DFT results

1. plutonium monosilicide (PuSi) in Pnma, (001) slab, film thickness 11.2 Å: hybrid DFT (HSE06) vacuum work function 3.57 eV
2. In₂Ca₂SrGe in Cmcm: DFT (PBEsol) density of states within about 0.4 eV of the Fermi energy 0.495 states/eV per atom
3. KFrCl₂(11-20) surface in R-3m, film thickness 11.7 Å: DFT (r2SCAN) surface energy 0.22 J m-2
4. Al₂GaInN₄ in I-42m, neutral In vacancy (V_In), 40-site supercell, all Δμ = 0 relative to the elemental phases: DFT-LDA (remark: doubtful: it includes the strain energy of another functional's geometry) energy of formation 6.41 eV